First-principles data

Cs$_3$NbO$_8$ in I-42m by r2SCAN → shear modulus (VRH average) 12.13 GPa, Young's modulus E in the Hill approximation 32.15 GPa, C11 64.73 GPa, C12 22.70 GPa, C13 15.94 GPa